Calculated properties

Calculations on a sheet of BiSbSeTe2 (space group C2/m) (1 layer) with PBE+D3(BJ) yield an E_vac − E_CBM of 4.30 eV.

With r2SCAN, we obtain for the (11-20) surface of BiInAsSb (space group R3m) (4.1 Å film) an E_vac − E_CBM of 4.15 eV.